AM05 predicts that YP5 [P21/m] (+3% uniaxial strain along [100]) (remark: doubtful: the gap is so narrow that the bands may be crossed or inverted) has a calculated smallest direct gap of 0.715 eV.